aqueous [VF3(H2O)3], octahedral, triplet by ωB97M-V/SMD//B3LYP-D4 with no outer waters -> HOMO energy -9.085 eV, lowest unoccupied MO energy (orbital may be spatially diffuse) 0.576 eV, continuum solvation energy -163.8 kJ mol⁻¹, molecular dipole moment 10.95 D
aqueous-phase [Zr(C3H2O4)(OH)3(H2O)]−, distorted octahedral, singlet, ligand bound by 2 carboxyl O; ligand, in any protonation state: malonate by ωB97M-V/SMD//B3LYP-D4 with no outer waters -> HOMO energy -9.938 eV, lowest unoccupied MO energy (orbital may be spatially diffuse) 0.692 eV, continuum solvation energy -337.5 kJ mol⁻¹, dipole moment relative to the centre of mass 12.15 D
aqueous [Ru(NH3)4(H2O)2]²⁺, octahedral, singlet by ωB97M-V/SMD//B3LYP-D4 with no outer waters -> HOMO energy -7.688 eV, lowest unoccupied MO energy (orbital may be spatially diffuse) 0.510 eV, continuum solvation energy -823.1 kJ mol⁻¹, dipole moment relative to the centre of mass 3.29 D
Y(C3H2O4)(H2O)5⁺ (aq), capped trigonal prismatic, singlet, ligand bound by 2 carboxyl O; ligand, in any protonation state: malonate by ωB97M-V/SMD//B3LYP-D4 with no outer waters -> HOMO energy -9.903 eV, lowest unoccupied MO energy (orbital may be spatially diffuse) 0.400 eV, continuum solvation energy -583.7 kJ mol⁻¹, dipole moment relative to the centre of mass 29.43 D
aqueous-phase [MoO3(C2H5O2)]−, tetrahedral, singlet, ligand bound by 1 alcohol O, protonated at alcohol O; ligand, in any protonation state: ethylene glycol by ωB97M-V/SMD//B3LYP-D4 with no outer waters -> HOMO energy -10.064 eV, lowest unoccupied MO energy (orbital may be spatially diffuse) 0.926 eV, continuum solvation energy -265.1 kJ mol⁻¹, dipole moment relative to the centre of mass 7.11 D
aqueous [Ru(NH3)(H2O)5]²⁺, octahedral, singlet by ωB97M-V/SMD//B3LYP-D4 with no outer waters -> HOMO energy -8.259 eV, lowest unoccupied MO energy (orbital may be spatially diffuse) 0.355 eV, continuum solvation energy -887.2 kJ mol⁻¹, dipole moment relative to the centre of mass 0.39 D
aqueous-phase [CrCl3(OH)(H2O)2]−, octahedral, quartet by ωB97M-V/SMD//B3LYP-D4 with no outer waters -> HOMO energy -9.312 eV, lowest unoccupied MO energy (orbital may be spatially diffuse) 0.136 eV, continuum solvation energy -313.8 kJ mol⁻¹, dipole moment relative to the centre of mass 12.21 D
[Y(HO2)3(H2O)3](aq), roughly capped square antiprismatic, singlet, ligand bound by 3 O and 3 OH, protonated at coordinated O ×3; ligand, in any protonation state: peroxide by ωB97M-V/SMD//B3LYP-D4 with no outer waters -> HOMO energy -9.283 eV, lowest unoccupied MO energy (orbital may be spatially diffuse) 0.597 eV, continuum solvation energy -255.5 kJ mol⁻¹, molecular dipole moment 13.97 D
[Ti(C2H5O2)(OH)3](aq), distorted trigonal bipyramidal, singlet, ligand bound by 1 alcohol O and 1 alcohol OH, protonated at coordinated alcohol O; ligand, in any protonation state: ethylene glycol by ωB97M-V/SMD//B3LYP-D4 with no outer waters -> HOMO energy -10.414 eV, lowest unoccupied MO energy (orbital may be spatially diffuse) 0.701 eV, continuum solvation energy -105.3 kJ mol⁻¹, molecular dipole moment 9.66 D
C2H4NO2 monoanion in an aqueous medium, singlet; ligand, in any protonation state: glycinate by ωB97M-V/SMD//B3LYP-D4 with no outer waters -> HOMO energy -9.152 eV, lowest unoccupied MO energy (orbital may be spatially diffuse) 1.204 eV, continuum solvation energy -314.9 kJ mol⁻¹, dipole moment relative to the centre of mass 8.14 D
Si(OH)3(H2O)2⁺ (aq), trigonal bipyramidal, singlet by ωB97M-V/SMD//B3LYP-D4 with no outer waters -> HOMO energy -11.710 eV, lowest unoccupied MO energy (orbital may be spatially diffuse) 0.420 eV, continuum solvation energy -346.3 kJ mol⁻¹, dipole moment relative to the centre of mass 2.55 D
aqueous-phase [Ru(C2H3N3)(H2O)5]3+, octahedral, doublet, ligand bound by 1 ring N, protonated at ring N; ligand, in any protonation state: 1,2,4-triazole by ωB97M-V/SMD//B3LYP-D4 with no outer waters -> HOMO energy -10.368 eV, lowest unoccupied MO energy (orbital may be spatially diffuse) -1.787 eV, continuum solvation energy -1799.4 kJ mol⁻¹, dipole moment relative to the centre of mass 4.36 D
Cr(HO2)(OH)(H2O)4⁺ (aq), octahedral, quartet, ligand bound by 1 O, protonated at O; ligand, in any protonation state: peroxide by ωB97M-V/SMD//B3LYP-D4 with no outer waters -> HOMO energy -9.075 eV, lowest unoccupied MO energy (orbital may be spatially diffuse) 0.460 eV, continuum solvation energy -404.5 kJ mol⁻¹, dipole moment relative to the centre of mass 12.56 D
VO2(H2O)4⁺ (aq), distorted octahedral, singlet by ωB97M-V/SMD//B3LYP-D4 with no outer waters -> HOMO energy -10.838 eV, lowest unoccupied MO energy (orbital may be spatially diffuse) -0.343 eV, continuum solvation energy -408.0 kJ mol⁻¹, dipole moment relative to the centre of mass 14.75 D
[GaCl2(OH)(H2O)2](aq), trigonal bipyramidal, singlet by ωB97M-V/SMD//B3LYP-D4 with no outer waters -> HOMO energy -10.717 eV, lowest unoccupied MO energy (orbital may be spatially diffuse) 0.347 eV, continuum solvation energy -116.0 kJ mol⁻¹, molecular dipole moment 3.89 D
Zn(C2H2N3)(H2O)5⁺ (aq), octahedral, singlet, ligand bound by 1 ring N; ligand, in any protonation state: 1,2,4-triazole by ωB97M-V/SMD//B3LYP-D4 with no outer waters -> HOMO energy -9.541 eV, lowest unoccupied MO energy (orbital may be spatially diffuse) 0.418 eV, continuum solvation energy -376.7 kJ mol⁻¹, dipole moment relative to the centre of mass 17.30 D
aqueous [OsO4(OH)2]²⁻, distorted octahedral, singlet by ωB97M-V/SMD//B3LYP-D4 with no outer waters -> HOMO energy -9.494 eV, lowest unoccupied MO energy (orbital may be spatially diffuse) -1.115 eV, continuum solvation energy -913.2 kJ mol⁻¹, dipole moment relative to the centre of mass 4.92 D
[Ti(C6H5O3)(OH)3(H2O)](aq), distorted octahedral, singlet, ligand bound by 1 carbonyl O and 1 phenolic O; ligand, in any protonation state: maltolate by ωB97M-V/SMD//B3LYP-D4 with no outer waters -> HOMO energy -8.640 eV, lowest unoccupied MO energy (orbital may be spatially diffuse) 0.288 eV, continuum solvation energy -129.4 kJ mol⁻¹, molecular dipole moment 13.53 D
aqueous [Hf(C2F3O2)(OH)3(H2O)2], distorted octahedral, singlet, ligand bound by 1 carboxyl O; ligand, in any protonation state: trifluoroacetate by ωB97M-V/SMD//B3LYP-D4 with no outer waters -> HOMO energy -10.909 eV, lowest unoccupied MO energy (orbital may be spatially diffuse) 0.616 eV, continuum solvation energy -151.0 kJ mol⁻¹, molecular dipole moment 8.84 D
[Ni(C2H3N3)(H2O)5]2+ in water, octahedral, triplet, ligand bound by 1 ring N, protonated at ring N; ligand, in any protonation state: 1,2,4-triazole by ωB97M-V/SMD//B3LYP-D4 with no outer waters -> HOMO energy -10.583 eV, lowest unoccupied MO energy (orbital may be spatially diffuse) 0.437 eV, continuum solvation energy -812.5 kJ mol⁻¹, dipole moment relative to the centre of mass 4.24 D
[Au(C2H4O2)(OH)(H2O)2]2+ in water, square planar, singlet, ligand bound by 1 carboxyl O, protonated at carboxyl O; ligand, in any protonation state: acetate by ωB97M-V/SMD//B3LYP-D4 with no outer waters -> HOMO energy -12.003 eV, lowest unoccupied MO energy (orbital may be spatially diffuse) -2.376 eV, continuum solvation energy -934.5 kJ mol⁻¹, dipole moment relative to the centre of mass 5.51 D
[Ir(OH)6]²⁻(aq), octahedral, doublet by ωB97M-V/SMD//B3LYP-D4 with no outer waters -> HOMO energy -8.382 eV, lowest unoccupied MO energy (orbital may be spatially diffuse) -0.100 eV, continuum solvation energy -937.6 kJ mol⁻¹, dipole moment relative to the centre of mass 2.74 D
Ca(H2PO4)(H2O)7⁺ (aq), dodecahedral, singlet, ligand bound by 1 phosphoryl O, protonated at phosphoryl O ×2; ligand, in any protonation state: phosphate by ωB97M-V/SMD//B3LYP-D4 with no outer waters -> HOMO energy -10.720 eV, lowest unoccupied MO energy (orbital may be spatially diffuse) 0.389 eV, continuum solvation energy -372.1 kJ mol⁻¹, dipole moment relative to the centre of mass 18.17 D
aqueous [Zn(C4H2O4)(H2O)5], octahedral, singlet, ligand bound by 1 carboxyl O; ligand, in any protonation state: maleate by ωB97M-V/SMD//B3LYP-D4 with no outer waters -> HOMO energy -9.481 eV, lowest unoccupied MO energy (orbital may be spatially diffuse) 0.454 eV, continuum solvation energy -242.7 kJ mol⁻¹, molecular dipole moment 19.02 D
aqueous [Zr(C3H4O3)(OH)2(H2O)3], distorted pentagonal bipyramidal, singlet, ligand bound by 1 alcohol O and 1 carboxyl O; ligand, in any protonation state: L-lactate by ωB97M-V/SMD//B3LYP-D4 with no outer waters -> HOMO energy -9.604 eV, lowest unoccupied MO energy (orbital may be spatially diffuse) 0.583 eV, continuum solvation energy -227.0 kJ mol⁻¹, molecular dipole moment 16.79 D
[Co(HPO4)(H2O)5](aq), octahedral, quartet, ligand bound by 1 phosphoryl O, protonated at phosphoryl O; ligand, in any protonation state: phosphate by ωB97M-V/SMD//B3LYP-D4 with no outer waters (remark: a structure keeps a stray imaginary mode) -> HOMO energy -9.584 eV, lowest unoccupied MO energy (orbital may be spatially diffuse) 0.520 eV, continuum solvation energy -321.9 kJ mol⁻¹, molecular dipole moment 24.46 D
aqueous [CuF(H2O)2], T-shaped, singlet by ωB97M-V/SMD//B3LYP-D4 with no outer waters -> HOMO energy -8.600 eV, lowest unoccupied MO energy (orbital may be spatially diffuse) 0.575 eV, continuum solvation energy -120.1 kJ mol⁻¹, molecular dipole moment 9.45 D
aqueous [VO2F2]⁻, tetrahedral, singlet by ωB97M-V/SMD//B3LYP-D4 with no outer waters -> HOMO energy -10.584 eV, lowest unoccupied MO energy (orbital may be spatially diffuse) 0.366 eV, continuum solvation energy -233.5 kJ mol⁻¹, dipole moment relative to the centre of mass 1.93 D
[RuO3(OH)2]²⁻(aq), trigonal bipyramidal, triplet by ωB97M-V/SMD//B3LYP-D4 with no outer waters -> HOMO energy -8.735 eV, lowest unoccupied MO energy (orbital may be spatially diffuse) -0.269 eV, continuum solvation energy -935.0 kJ mol⁻¹, dipole moment relative to the centre of mass 3.68 D
[ZrCl(OH)(H2O)6]2+ in water, dodecahedral, singlet by ωB97M-V/SMD//B3LYP-D4 with no outer waters -> HOMO energy -10.751 eV, lowest unoccupied MO energy (orbital may be spatially diffuse) 0.313 eV, continuum solvation energy -993.6 kJ mol⁻¹, dipole moment relative to the centre of mass 17.23 D
[In(NH2OH)(OH)(H2O)4]2+ in water, octahedral, singlet, ligand bound by 1 O on N, protonated at amine N; ligand, in any protonation state: hydroxylamine by ωB97M-V/SMD//B3LYP-D4 with no outer waters -> HOMO energy -10.799 eV, lowest unoccupied MO energy (orbital may be spatially diffuse) 0.002 eV, continuum solvation energy -923.2 kJ mol⁻¹, dipole moment relative to the centre of mass 5.20 D
aqueous-phase [Fe(C10H12N2O8)(H2O)]−, pentagonal bipyramidal, sextet, ligand bound by 2 amine N and 4 carboxyl O; ligand, in any protonation state: ethylenediaminetetraacetate by ωB97M-V/SMD//B3LYP-D4 with no outer waters (remark: a ligand is largely a radical, so the oxidation state is only formal) -> HOMO energy -9.477 eV, lowest unoccupied MO energy (orbital may be spatially diffuse) -0.716 eV, continuum solvation energy -322.2 kJ mol⁻¹, dipole moment relative to the centre of mass 11.55 D